Relaxed structures from a DFT study of the reaction O-H* + AlMe2(OiPr) → O-AlMe(OiPr)* + CH4 (first ligand exchange) on Si(100)-(2×1), with one OH and one H on each dimer, and every OH on the same side of the row

They can include metastable forms, forms that only their symmetry keeps from distorting, and reference structures, such as a clean host or a free molecule. Many lattices were held, and may come from another functional. Learned potentials proposed many of the starting structures, and made any amorphous part.

A slab (1 Al, 5 C, 37 H, 5 O and 56 Si atoms), relaxed in r2SCAN+rVV10 with the first 32 atoms held:
104
Lattice="10.8715 0 0 0 10.8715 0 0 0 27.5" pbc="T T F"
H 0.806 0.806 6.006
H 6.239 0.804 6
H 1.912 1.912 6.006
H 7.35 1.914 6
H 3.524 3.524 6.006
H 8.957 3.522 6
H 4.63 4.63 6.006
H 10.068 4.632 6
H 0.804 6.239 6
H 6.242 6.242 6.006
H 7.348 7.348 6.006
H 1.914 7.35 6
H 3.522 8.957 6
H 8.959 8.959 6.006
H 4.632 10.068 6
H 10.066 10.066 6.006
Si 0 0 6.928
Si 5.436 0 6.928
Si 2.718 2.718 6.928
Si 8.154 2.718 6.928
Si 0 5.436 6.928
Si 5.436 5.436 6.928
Si 2.718 8.154 6.928
Si 8.154 8.154 6.928
Si 4.077 1.359 8.287
Si 9.513 1.359 8.287
Si 1.359 4.077 8.287
Si 6.795 4.077 8.287
Si 4.077 6.795 8.287
Si 9.513 6.795 8.287
Si 1.359 9.513 8.287
Si 6.795 9.513 8.287
Si 8.128 0.019 9.64
Si 5.447 2.692 9.644
Si 10.852 2.744 9.64
Si 8.178 5.425 9.643
Si 2.693 5.456 9.641
Si 0.018 8.122 9.642
Si 5.415 8.182 9.643
Si 2.75 10.855 9.642
Si 1.377 1.374 10.914
Si 4.058 4.067 10.925
Si 6.802 6.813 10.924
Si 9.496 9.494 10.913
Si 6.78 1.344 11.072
Si 9.52 4.087 11.07
Si 1.359 6.789 11.078
Si 4.088 9.523 11.083
Si 5.451 5.419 12.2
Si 0.035 10.834 12.176
Si 2.707 2.722 12.286
Si 8.142 8.168 12.285
Si 8.145 2.716 12.427
Si 0.008 5.431 12.492
Si 2.73 8.15 12.455
Si 5.442 10.867 12.515
Si 9.598 1.268 13.593
Si 6.73 4.134 13.685
Si 4.163 6.708 13.662
Si 9.448 6.857 13.735
Si 1.305 9.576 13.699
Si 4.011 1.435 13.761
Si 1.409 4.013 13.801
Si 6.838 9.429 13.822
Si 2.206 0.491 14.939
Si 0.449 2.145 14.912
Si 4.943 3.252 14.933
Si 7.659 5.901 14.915
Si 10.397 8.652 14.927
Si 8.721 10.385 14.878
Si 3.242 4.971 14.95
Si 5.907 7.567 14.989
H 5.386 0.055 16.077
H 5.35 2.957 16.335
H 8.016 5.463 16.297
H 10.78 8.336 16.334
H 2.502 0.115 16.351
O 10.584 2.295 16.422
O 8.481 0.18 16.46
O 2.855 5.473 16.483
O 5.349 7.753 16.522
H 9.099 0.914 16.658
H 3.448 6.152 16.838
H 0.236 2.66 17.144
H 6.051 8.145 17.13
C 5.448 0.079 17.174
H 8.768 7.362 17.43
H 5.08 1.063 17.483
H 4.724 10.209 17.53
O 7.37 8.804 17.822
Al 7.243 10.558 17.86
C 8.296 7.836 18.306
H 6.76 6.32 18.461
H 9.931 9.234 18.579
C 7.54 6.77 19.081
C 9.391 8.469 19.146
H 7.8 1.805 19.186
C 7.978 0.733 19.347
H 8.215 5.977 19.413
H 9.055 0.607 19.503
H 10.114 7.711 19.459
H 7.065 7.215 19.961
H 8.97 8.937 20.04
H 7.496 0.485 20.299

A slab (1 Al, 5 C, 37 H, 5 O and 56 Si atoms), relaxed in r2SCAN+rVV10 with the first 32 atoms held:
104
Lattice="10.8715 0 0 0 10.8715 0 0 0 27.5" pbc="T T F"
H 0.806 0.806 6.006
H 6.239 0.804 6
H 1.912 1.912 6.006
H 7.35 1.914 6
H 3.524 3.524 6.006
H 8.957 3.522 6
H 4.63 4.63 6.006
H 10.068 4.632 6
H 0.804 6.239 6
H 6.242 6.242 6.006
H 7.348 7.348 6.006
H 1.914 7.35 6
H 3.522 8.957 6
H 8.959 8.959 6.006
H 4.632 10.068 6
H 10.066 10.066 6.006
Si 0 0 6.928
Si 5.436 0 6.928
Si 2.718 2.718 6.928
Si 8.154 2.718 6.928
Si 0 5.436 6.928
Si 5.436 5.436 6.928
Si 2.718 8.154 6.928
Si 8.154 8.154 6.928
Si 4.077 1.359 8.287
Si 9.513 1.359 8.287
Si 1.359 4.077 8.287
Si 6.795 4.077 8.287
Si 4.077 6.795 8.287
Si 9.513 6.795 8.287
Si 1.359 9.513 8.287
Si 6.795 9.513 8.287
Si 8.132 0.02 9.643
Si 5.462 2.69 9.642
Si 10.85 2.742 9.642
Si 8.178 5.414 9.64
Si 2.693 5.459 9.64
Si 0.016 8.136 9.647
Si 5.413 8.179 9.64
Si 2.739 10.852 9.642
Si 1.357 1.36 10.92
Si 4.074 4.071 10.908
Si 6.798 6.798 10.912
Si 9.505 9.515 10.933
Si 6.798 1.351 11.081
Si 9.514 4.077 11.076
Si 1.358 6.797 11.075
Si 4.079 9.517 11.075
Si 0.006 0 12.245
Si 2.73 2.707 12.235
Si 5.445 5.424 12.211
Si 8.151 8.143 12.251
Si 8.165 2.707 12.472
Si 0.004 5.435 12.473
Si 2.722 8.156 12.465
Si 5.445 10.858 12.485
Si 9.59 1.288 13.739
Si 4.015 1.422 13.727
Si 1.436 4.002 13.709
Si 6.729 4.139 13.693
Si 4.158 6.716 13.685
Si 9.45 6.861 13.73
Si 6.862 9.422 13.75
Si 1.297 9.582 13.722
Si 2.217 0.504 14.938
Si 4.936 3.235 14.914
Si 3.221 4.943 14.919
Si 7.654 5.914 14.917
Si 10.375 8.662 14.936
Si 0.51 2.225 14.955
Si 5.916 7.607 14.969
Si 8.653 10.377 14.967
H 2.582 0.131 16.34
H 5.315 2.899 16.318
H 8.025 5.484 16.299
H 10.774 8.283 16.327
O 0.06 2.667 16.497
O 2.73 5.363 16.458
O 5.318 7.887 16.492
O 8.201 10.819 16.476
H 0.598 3.365 16.887
H 3.269 6.047 16.875
H 5.935 8.168 17.205
H 8.422 7.678 17.262
H 4.84 0.688 17.692
Al 7.141 10.505 17.765
C 8.167 7.891 18.314
O 7.134 8.886 18.337
C 5.707 0.774 18.355
H 5.993 1.828 18.372
H 6.726 6.285 18.434
H 9.075 1.194 18.453
H 9.804 9.295 18.525
H 8.368 5.828 18.914
C 7.624 6.629 18.953
H 10.2 7.64 18.988
C 9.413 8.398 19.015
H 5.376 0.49 19.359
C 8.919 1.116 19.531
H 8.345 0.226 19.817
H 8.391 2 19.886
H 9.896 1.039 20.007
H 7.368 6.822 19.999
H 9.191 8.631 20.061

A slab (1 Al, 5 C, 37 H, 5 O and 56 Si atoms), relaxed in r2SCAN+rVV10 with the first 32 atoms held:
104
Lattice="10.8715 0 0 0 10.8715 0 0 0 27.5" pbc="T T F"
H 0.806 0.806 6.005
H 6.239 0.804 6
H 1.912 1.912 6.005
H 7.35 1.914 6
H 3.524 3.524 6.005
H 8.957 3.522 6
H 4.63 4.63 6.005
H 10.068 4.632 6
H 0.804 6.239 6
H 6.242 6.242 6.005
H 7.348 7.348 6.005
H 1.914 7.35 6
H 3.522 8.957 6
H 8.959 8.959 6.005
H 4.632 10.068 6
H 10.066 10.066 6.005
Si 0 0 6.928
Si 5.436 0 6.928
Si 2.718 2.718 6.928
Si 8.154 2.718 6.928
Si 0 5.436 6.928
Si 5.436 5.436 6.928
Si 2.718 8.154 6.928
Si 8.154 8.154 6.928
Si 4.077 1.359 8.287
Si 9.513 1.359 8.287
Si 1.359 4.077 8.287
Si 6.795 4.077 8.287
Si 4.077 6.795 8.287
Si 9.513 6.795 8.287
Si 1.359 9.513 8.287
Si 6.795 9.513 8.287
Si 8.132 0.028 9.643
Si 5.468 2.7 9.641
Si 10.846 2.736 9.639
Si 8.164 5.41 9.645
Si 2.698 5.461 9.64
Si 0.023 8.143 9.643
Si 5.412 8.173 9.641
Si 2.737 10.839 9.641
Si 1.344 1.34 10.911
Si 4.095 4.093 10.912
Si 6.777 6.787 10.926
Si 9.519 9.53 10.925
Si 6.806 1.368 11.084
Si 9.497 4.061 11.072
Si 1.367 6.806 11.07
Si 4.078 9.505 11.079
Si 2.756 2.679 12.172
Si 8.169 8.139 12.205
Si 10.861 0.015 12.282
Si 5.425 5.44 12.284
Si 10.862 5.435 12.426
Si 8.159 2.713 12.515
Si 2.727 8.148 12.493
Si 5.451 10.865 12.458
Si 1.446 3.984 13.586
Si 4.024 1.422 13.697
Si 9.448 6.851 13.689
Si 6.884 9.428 13.674
Si 1.294 9.576 13.732
Si 9.557 1.276 13.82
Si 6.728 4.152 13.759
Si 4.129 6.729 13.802
Si 2.243 0.499 14.924
Si 0.567 2.235 14.876
Si 4.924 3.208 14.938
Si 3.165 4.861 14.909
Si 7.661 5.965 14.935
Si 10.38 8.618 14.917
Si 5.961 7.686 14.956
Si 8.632 10.291 14.998
H 8.079 2.873 16.204
H 2.635 0.176 16.326
H 5.227 2.832 16.349
H 8.067 5.659 16.335
H 10.744 8.178 16.297
O 0.323 2.92 16.447
O 2.42 5.009 16.416
O 5.567 8.183 16.49
O 8.086 10.499 16.532
H 0.948 3.652 16.635
H 6.159 8.857 16.853
H 8.787 0.026 17.137
H 2.939 5.365 17.146
C 8.181 2.854 17.298
H 0.608 10.125 17.363
H 7.474 2.094 17.651
H 7.824 3.823 17.66
O 10.104 0.687 17.849
Al 10.002 2.443 17.894
C 0.185 10.587 18.27
H 1.823 1.122 18.473
H 9.529 9.07 18.492
C 1.324 0.34 19.054
C 10.348 9.507 19.069
H 10.634 4.56 19.181
C 10.832 3.491 19.331
H 0.17 8.706 19.341
H 2.072 10.454 19.304
H 1.047 3.371 19.409
H 0.956 0.784 19.984
H 9.933 9.935 19.987
H 10.422 3.244 20.317

A slab (1 Al, 5 C, 37 H, 5 O and 56 Si atoms), relaxed in r2SCAN+rVV10 with the first 32 atoms held:
104
Lattice="10.8715 0 0 0 10.8715 0 0 0 27.5" pbc="T T F"
H 0.806 0.806 6.005
H 6.239 0.804 6
H 1.912 1.912 6.005
H 7.35 1.914 6
H 3.524 3.524 6.005
H 8.957 3.522 6
H 4.63 4.63 6.005
H 10.068 4.632 6
H 0.804 6.239 6
H 6.242 6.242 6.005
H 7.348 7.348 6.005
H 1.914 7.35 6
H 3.522 8.957 6
H 8.959 8.959 6.005
H 4.632 10.068 6
H 10.066 10.066 6.005
Si 0 0 6.928
Si 5.436 0 6.928
Si 2.718 2.718 6.928
Si 8.154 2.718 6.928
Si 0 5.436 6.928
Si 5.436 5.436 6.928
Si 2.718 8.154 6.928
Si 8.154 8.154 6.928
Si 4.077 1.359 8.287
Si 9.513 1.359 8.287
Si 1.359 4.077 8.287
Si 6.795 4.077 8.287
Si 4.077 6.795 8.287
Si 9.513 6.795 8.287
Si 1.359 9.513 8.287
Si 6.795 9.513 8.287
Si 8.127 0.02 9.639
Si 5.446 2.692 9.645
Si 10.852 2.743 9.639
Si 8.178 5.424 9.642
Si 2.695 5.454 9.641
Si 0.018 8.122 9.641
Si 5.415 8.182 9.641
Si 2.749 10.855 9.642
Si 1.376 1.376 10.914
Si 4.06 4.068 10.928
Si 6.801 6.812 10.921
Si 9.497 9.496 10.911
Si 6.781 1.346 11.073
Si 9.519 4.084 11.071
Si 1.36 6.787 11.076
Si 4.09 9.524 11.081
Si 5.454 5.421 12.204
Si 0.033 10.837 12.177
Si 2.706 2.723 12.286
Si 8.143 8.167 12.278
Si 8.144 2.717 12.434
Si 0.009 5.428 12.489
Si 2.734 8.15 12.451
Si 5.442 10.869 12.513
Si 9.594 1.265 13.603
Si 6.734 4.141 13.695
Si 4.164 6.711 13.665
Si 9.449 6.857 13.725
Si 1.309 9.578 13.691
Si 4.013 1.437 13.76
Si 1.407 4.011 13.803
Si 6.836 9.425 13.815
Si 2.208 0.49 14.935
Si 0.45 2.142 14.917
Si 4.941 3.257 14.932
Si 7.666 5.912 14.921
Si 10.406 8.646 14.914
Si 8.722 10.368 14.874
Si 3.238 4.974 14.95
Si 5.907 7.571 14.994
H 5.389 0.138 16.1
H 2.507 0.112 16.346
H 5.344 2.965 16.335
H 8.042 5.493 16.304
H 10.794 8.332 16.316
O 10.592 2.289 16.431
O 8.469 0.123 16.472
O 2.851 5.476 16.484
O 5.344 7.771 16.522
H 9.102 0.836 16.693
H 3.448 6.149 16.84
H 0.247 2.659 17.147
C 5.453 0.144 17.198
H 6.043 8.124 17.158
H 5.12 1.135 17.521
H 4.708 10.291 17.545
H 9.34 7.011 17.89
O 7.304 8.775 17.941
Al 7.226 10.539 17.88
H 6.968 6.152 18.406
H 9.881 8.539 18.608
C 9.273 7.647 18.779
C 7.828 8.026 19.043
H 8.186 1.681 19.165
C 6.953 6.808 19.281
C 8.069 0.611 19.38
H 5.918 7.105 19.469
H 9.065 0.225 19.631
H 9.694 7.101 19.628
H 7.794 8.661 19.943
H 7.311 6.239 20.143
H 7.472 0.552 20.296

A slab (1 Al, 5 C, 37 H, 5 O and 56 Si atoms), relaxed in r2SCAN+rVV10 with the first 32 atoms held:
104
Lattice="10.8715 0 0 0 10.8715 0 0 0 27.5" pbc="T T F"
H 0.806 0.806 6.005
H 6.239 0.804 6
H 1.912 1.912 6.005
H 7.35 1.914 6
H 3.524 3.524 6.005
H 8.957 3.522 6
H 4.63 4.63 6.005
H 10.068 4.632 6
H 0.804 6.239 6
H 6.242 6.242 6.005
H 7.348 7.348 6.005
H 1.914 7.35 6
H 3.522 8.957 6
H 8.959 8.959 6.005
H 4.632 10.068 6
H 10.066 10.066 6.005
Si 0 0 6.928
Si 5.436 0 6.928
Si 2.718 2.718 6.928
Si 8.154 2.718 6.928
Si 0 5.436 6.928
Si 5.436 5.436 6.928
Si 2.718 8.154 6.928
Si 8.154 8.154 6.928
Si 4.077 1.359 8.287
Si 9.513 1.359 8.287
Si 1.359 4.077 8.287
Si 6.795 4.077 8.287
Si 4.077 6.795 8.287
Si 9.513 6.795 8.287
Si 1.359 9.513 8.287
Si 6.795 9.513 8.287
Si 8.124 0.023 9.639
Si 5.445 2.697 9.646
Si 10.849 2.745 9.637
Si 8.176 5.424 9.646
Si 2.695 5.454 9.643
Si 0.02 8.121 9.639
Si 5.419 8.176 9.642
Si 2.752 10.851 9.642
Si 1.375 1.376 10.904
Si 4.064 4.074 10.935
Si 6.798 6.806 10.932
Si 9.492 9.492 10.903
Si 6.781 1.353 11.074
Si 9.517 4.082 11.073
Si 1.359 6.786 11.077
Si 4.096 9.516 11.079
Si 5.452 5.422 12.231
Si 0.028 10.839 12.158
Si 2.705 2.722 12.276
Si 8.146 8.164 12.279
Si 8.138 2.725 12.445
Si 0.004 5.427 12.488
Si 2.745 8.138 12.45
Si 5.448 10.868 12.506
Si 9.596 1.264 13.594
Si 4.01 1.429 13.744
Si 6.732 4.144 13.731
Si 4.172 6.718 13.701
Si 9.439 6.848 13.732
Si 1.309 9.574 13.654
Si 1.412 4.013 13.791
Si 6.855 9.439 13.81
Si 2.192 0.487 14.899
Si 0.449 2.149 14.9
Si 4.936 3.227 14.949
Si 10.432 8.631 14.892
Si 8.756 10.359 14.875
Si 3.236 4.959 14.964
Si 7.649 5.932 14.96
Si 5.906 7.631 15.026
H 2.465 0.102 16.309
H 5.314 2.861 16.348
H 8.037 5.518 16.341
H 0 8.31 16.274
O 10.584 2.293 16.408
O 8.56 0.092 16.49
O 2.806 5.426 16.498
O 5.338 7.95 16.524
H 9.105 0.892 16.646
H 3.368 6.107 16.89
H 0.216 2.684 17.131
H 5.749 8.7 17.076
H 8.724 7.704 17.421
H 4.209 0.603 17.783
H 3.654 9.791 17.852
O 6.317 9.902 17.938
Al 8.057 10.126 18.157
C 8.927 8.375 18.265
H 10.013 8.41 18.394
C 4.08 10.61 18.44
C 5.416 10.19 19.016
H 8.518 7.866 19.149
H 3.373 0.001 19.232
H 8.06 1.641 19.181
H 9.649 0.893 19.341
C 8.571 0.693 19.39
H 4.908 8.123 19.364
H 5.829 0.159 19.595
C 5.291 8.979 19.928
H 6.263 8.703 20.346
H 8.359 0.45 20.438
H 4.608 9.183 20.758

A slab (1 Al, 5 C, 37 H, 5 O and 56 Si atoms), relaxed in r2SCAN+rVV10 with the first 32 atoms held:
104
Lattice="10.8715 0 0 0 10.8715 0 0 0 27.5" pbc="T T F"
H 0.806 0.806 6.006
H 6.239 0.804 6
H 1.912 1.912 6.006
H 7.35 1.914 6
H 3.524 3.524 6.006
H 8.957 3.522 6
H 4.63 4.63 6.006
H 10.068 4.632 6
H 0.804 6.239 6
H 6.242 6.242 6.006
H 7.348 7.348 6.006
H 1.914 7.35 6
H 3.522 8.957 6
H 8.959 8.959 6.006
H 4.632 10.068 6
H 10.066 10.066 6.006
Si 0 0 6.928
Si 5.436 0 6.928
Si 2.718 2.718 6.928
Si 8.154 2.718 6.928
Si 0 5.436 6.928
Si 5.436 5.436 6.928
Si 2.718 8.154 6.928
Si 8.154 8.154 6.928
Si 4.077 1.359 8.287
Si 9.513 1.359 8.287
Si 1.359 4.077 8.287
Si 6.795 4.077 8.287
Si 4.077 6.795 8.287
Si 9.513 6.795 8.287
Si 1.359 9.513 8.287
Si 6.795 9.513 8.287
Si 8.128 0.019 9.64
Si 5.446 2.692 9.645
Si 10.853 2.743 9.641
Si 8.178 5.425 9.643
Si 2.694 5.455 9.642
Si 0.019 8.121 9.641
Si 5.415 8.182 9.643
Si 2.751 10.854 9.642
Si 1.378 1.375 10.914
Si 4.059 4.068 10.928
Si 6.801 6.812 10.925
Si 9.496 9.493 10.912
Si 6.78 1.344 11.073
Si 9.521 4.087 11.071
Si 1.361 6.789 11.078
Si 4.089 9.522 11.084
Si 5.451 5.42 12.204
Si 0.037 10.833 12.174
Si 2.708 2.721 12.288
Si 8.142 8.168 12.284
Si 8.145 2.717 12.427
Si 0.01 5.431 12.492
Si 2.733 8.148 12.458
Si 5.442 10.867 12.516
Si 9.599 1.266 13.59
Si 6.732 4.135 13.688
Si 4.165 6.709 13.671
Si 9.45 6.859 13.733
Si 1.306 9.578 13.699
Si 4.012 1.434 13.763
Si 1.41 4.013 13.802
Si 6.838 9.429 13.822
Si 2.205 0.492 14.94
Si 0.447 2.144 14.911
Si 4.945 3.251 14.935
Si 7.664 5.901 14.917
Si 10.398 8.654 14.926
Si 8.719 10.389 14.879
Si 3.241 4.969 14.956
Si 5.912 7.568 14.996
H 5.352 0.053 16.116
H 5.355 2.949 16.335
H 8.026 5.463 16.297
H 10.793 8.33 16.327
H 2.5 0.117 16.353
O 10.578 2.294 16.419
O 8.464 0.202 16.45
O 2.847 5.468 16.49
O 5.361 7.759 16.531
H 9.089 0.932 16.647
H 3.444 6.138 16.853
H 0.223 2.668 17.141
H 6.06 8.157 17.136
C 5.431 0.091 17.212
H 8.789 7.424 17.368
H 5.067 1.078 17.516
H 4.717 10.222 17.589
O 7.379 8.834 17.831
Al 7.241 10.587 17.866
C 8.347 7.884 18.267
H 6.848 6.34 18.48
H 9.961 9.319 18.474
C 7.65 6.797 19.066
C 9.466 8.538 19.058
H 7.742 1.84 19.206
C 7.991 0.779 19.335
H 10.22 7.795 19.331
H 9.081 0.713 19.43
H 8.356 6.011 19.353
H 7.214 7.223 19.975
H 9.076 8.989 19.976
H 7.577 0.487 20.308

A slab (1 Al, 4 C, 33 H, 5 O and 56 Si atoms), relaxed in r2SCAN+rVV10 with the first 32 atoms held:
99
Lattice="10.8715 0 0 0 10.8715 0 0 0 27.5" pbc="T T F"
H 0.806 0.806 6.005
H 6.239 0.804 6
H 1.912 1.912 6.005
H 7.35 1.914 6
H 3.524 3.524 6.005
H 8.957 3.522 6
H 4.63 4.63 6.005
H 10.068 4.632 6
H 0.804 6.239 6
H 6.242 6.242 6.005
H 7.348 7.348 6.005
H 1.914 7.35 6
H 3.522 8.957 6
H 8.959 8.959 6.005
H 4.632 10.068 6
H 10.066 10.066 6.005
Si 0 0 6.928
Si 5.436 0 6.928
Si 2.718 2.718 6.928
Si 8.154 2.718 6.928
Si 0 5.436 6.928
Si 5.436 5.436 6.928
Si 2.718 8.154 6.928
Si 8.154 8.154 6.928
Si 4.077 1.359 8.287
Si 9.513 1.359 8.287
Si 1.359 4.077 8.287
Si 6.795 4.077 8.287
Si 4.077 6.795 8.287
Si 9.513 6.795 8.287
Si 1.359 9.513 8.287
Si 6.795 9.513 8.287
Si 8.133 0.022 9.644
Si 5.47 2.696 9.639
Si 10.846 2.742 9.64
Si 8.165 5.413 9.644
Si 2.694 5.46 9.639
Si 0.02 8.145 9.645
Si 5.413 8.176 9.642
Si 2.737 10.841 9.64
Si 1.346 1.345 10.908
Si 4.09 4.083 10.904
Si 6.784 6.794 10.928
Si 9.515 9.528 10.935
Si 6.807 1.363 11.082
Si 9.501 4.072 11.075
Si 1.36 6.803 11.07
Si 4.075 9.505 11.079
Si 2.759 2.677 12.181
Si 8.174 8.132 12.233
Si 10.86 0.025 12.273
Si 5.418 5.44 12.26
Si 10.865 5.443 12.446
Si 8.166 2.711 12.499
Si 2.713 8.15 12.486
Si 5.447 10.862 12.46
Si 1.425 3.959 13.593
Si 4.013 1.402 13.709
Si 6.726 4.152 13.719
Si 9.452 6.853 13.74
Si 6.871 9.424 13.689
Si 1.288 9.588 13.72
Si 9.596 1.317 13.811
Si 4.125 6.729 13.779
Si 2.224 0.493 14.936
Si 4.941 3.197 14.914
Si 3.179 4.842 14.854
Si 7.646 5.936 14.945
Si 10.374 8.664 14.937
Si 8.632 10.346 14.947
Si 0.572 2.267 14.99
Si 5.947 7.661 14.959
H 2.621 0.094 16.318
H 5.277 2.866 16.331
H 7.992 5.555 16.345
H 10.748 8.323 16.341
O 0.396 2.894 16.471
O 2.515 5.024 16.451
O 5.488 8.109 16.49
O 8.024 10.629 16.476
H 6.061 8.756 16.919
H 8.599 0.214 17.099
H 3.164 5.229 17.144
H 10.308 6.074 17.1
Al 1.063 4.14 17.498
H 3.152 2.163 17.551
C 10.735 5.583 17.981
H 1.227 1.042 18.619
C 2.922 2.379 18.614
H 9.892 5.221 18.58
H 0.366 6.358 18.569
O 2.135 3.552 18.708
H 4.776 3.455 18.917
H 2.747 0.271 19.113
C 2.157 1.19 19.176
H 4.883 1.72 19.265
C 4.238 2.601 19.34
H 1.906 1.376 20.225
H 4.049 2.808 20.397

A slab (1 Al, 4 C, 33 H, 5 O and 56 Si atoms), relaxed in r2SCAN+rVV10 with the first 32 atoms held:
99
Lattice="10.8715 0 0 0 10.8715 0 0 0 27.5" pbc="T T F"
H 0.806 0.806 6.005
H 6.239 0.804 6
H 1.912 1.912 6.005
H 7.35 1.914 6
H 3.524 3.524 6.005
H 8.957 3.522 6
H 4.63 4.63 6.005
H 10.068 4.632 6
H 0.804 6.239 6
H 6.242 6.242 6.005
H 7.348 7.348 6.005
H 1.914 7.35 6
H 3.522 8.957 6
H 8.959 8.959 6.005
H 4.632 10.068 6
H 10.066 10.066 6.005
Si 0 0 6.928
Si 5.436 0 6.928
Si 2.718 2.718 6.928
Si 8.154 2.718 6.928
Si 0 5.436 6.928
Si 5.436 5.436 6.928
Si 2.718 8.154 6.928
Si 8.154 8.154 6.928
Si 4.077 1.359 8.287
Si 9.513 1.359 8.287
Si 1.359 4.077 8.287
Si 6.795 4.077 8.287
Si 4.077 6.795 8.287
Si 9.513 6.795 8.287
Si 1.359 9.513 8.287
Si 6.795 9.513 8.287
Si 8.134 0.022 9.644
Si 5.468 2.698 9.639
Si 10.847 2.741 9.64
Si 8.165 5.413 9.644
Si 2.695 5.461 9.64
Si 0.022 8.143 9.644
Si 5.412 8.175 9.642
Si 2.737 10.84 9.64
Si 1.347 1.345 10.909
Si 4.09 4.085 10.907
Si 6.783 6.792 10.928
Si 9.519 9.526 10.932
Si 6.805 1.363 11.079
Si 9.503 4.073 11.073
Si 1.362 6.805 11.073
Si 4.073 9.502 11.079
Si 2.756 2.679 12.183
Si 8.177 8.13 12.227
Si 10.864 0.02 12.273
Si 5.418 5.443 12.266
Si 10.867 5.443 12.447
Si 8.167 2.711 12.493
Si 2.716 8.148 12.495
Si 5.446 10.86 12.455
Si 1.425 3.962 13.601
Si 4.012 1.399 13.705
Si 6.733 4.153 13.718
Si 9.453 6.853 13.737
Si 6.872 9.421 13.677
Si 1.29 9.588 13.73
Si 9.59 1.312 13.801
Si 4.129 6.729 13.794
Si 2.222 0.502 14.94
Si 4.949 3.19 14.903
Si 3.19 4.833 14.862
Si 7.649 5.937 14.946
Si 10.37 8.663 14.938
Si 8.627 10.343 14.939
Si 0.557 2.263 14.982
Si 5.955 7.669 14.964
H 2.617 0.132 16.333
H 5.266 2.869 16.327
H 8.002 5.555 16.344
H 10.734 8.319 16.344
O 0.352 2.875 16.467
O 2.583 4.961 16.487
O 5.524 8.144 16.493
O 8.009 10.623 16.465
H 6.084 8.825 16.884
H 8.572 0.226 17.085
H 10.341 6.034 17.13
H 3.268 4.823 17.167
Al 1.107 4.094 17.465
C 10.8 5.543 17.994
H 4.063 1.531 18.157
O 2.272 3.444 18.556
H 9.976 5.185 18.623
H 0.457 6.316 18.562
H 1.665 1.483 18.745
C 3.748 1.672 19.195
C 2.328 2.21 19.247
H 3.827 0.713 19.714
H 4.432 2.384 19.669
C 1.849 2.397 20.679
H 0.827 2.785 20.697
H 1.87 1.452 21.23
H 2.494 3.115 21.194

A slab (1 Al, 4 C, 33 H, 5 O and 56 Si atoms), relaxed in r2SCAN+rVV10 with the first 32 atoms held:
99
Lattice="10.8715 0 0 0 10.8715 0 0 0 27.5" pbc="T T F"
H 0.806 0.806 6.005
H 6.239 0.804 6
H 1.912 1.912 6.005
H 7.35 1.914 6
H 3.524 3.524 6.005
H 8.957 3.522 6
H 4.63 4.63 6.005
H 10.068 4.632 6
H 0.804 6.239 6
H 6.242 6.242 6.005
H 7.348 7.348 6.005
H 1.914 7.35 6
H 3.522 8.957 6
H 8.959 8.959 6.005
H 4.632 10.068 6
H 10.066 10.066 6.005
Si 0 0 6.928
Si 5.436 0 6.928
Si 2.718 2.718 6.928
Si 8.154 2.718 6.928
Si 0 5.436 6.928
Si 5.436 5.436 6.928
Si 2.718 8.154 6.928
Si 8.154 8.154 6.928
Si 4.077 1.359 8.287
Si 9.513 1.359 8.287
Si 1.359 4.077 8.287
Si 6.795 4.077 8.287
Si 4.077 6.795 8.287
Si 9.513 6.795 8.287
Si 1.359 9.513 8.287
Si 6.795 9.513 8.287
Si 8.134 0.022 9.644
Si 5.47 2.697 9.639
Si 10.845 2.742 9.64
Si 8.166 5.412 9.644
Si 2.694 5.461 9.639
Si 0.021 8.144 9.645
Si 5.412 8.175 9.642
Si 2.736 10.841 9.64
Si 1.345 1.345 10.908
Si 4.09 4.085 10.905
Si 6.785 6.792 10.926
Si 9.519 9.528 10.934
Si 6.807 1.364 11.081
Si 9.501 4.072 11.075
Si 1.36 6.803 11.071
Si 4.073 9.505 11.077
Si 2.756 2.679 12.179
Si 8.177 8.13 12.227
Si 10.862 0.025 12.277
Si 5.419 5.442 12.262
Si 10.864 5.441 12.447
Si 8.168 2.71 12.501
Si 2.714 8.15 12.487
Si 5.447 10.862 12.454
Si 1.424 3.96 13.596
Si 4.012 1.402 13.701
Si 6.728 4.151 13.722
Si 9.451 6.852 13.739
Si 6.872 9.423 13.676
Si 1.29 9.588 13.725
Si 9.597 1.318 13.815
Si 4.129 6.734 13.781
Si 3.187 4.844 14.848
Si 2.229 0.496 14.936
Si 4.939 3.193 14.909
Si 7.643 5.939 14.944
Si 10.372 8.662 14.936
Si 8.628 10.341 14.939
Si 0.576 2.264 14.996
Si 5.95 7.671 14.959
H 2.637 0.117 16.321
H 5.247 2.866 16.335
H 7.985 5.559 16.345
H 10.739 8.322 16.342
O 0.405 2.877 16.485
O 2.558 5.019 16.456
O 5.517 8.143 16.488
O 8.007 10.61 16.467
H 6.086 8.814 16.884
H 10.271 6.022 17.025
H 8.577 0.192 17.096
H 3.227 4.945 17.164
Al 1.106 4.157 17.45
C 10.712 5.556 17.913
H 9.876 5.166 18.504
H 0.308 6.356 18.497
O 2.326 3.664 18.569
H 1.808 1.028 18.678
H 3.547 1.337 18.776
C 2.606 1.402 19.328
C 2.319 2.845 19.717
H 0.176 2.598 19.844
H 2.671 0.757 20.209
H 3.128 3.197 20.377
C 1 2.971 20.466
H 0.797 4.015 20.718
H 1.01 2.386 21.391
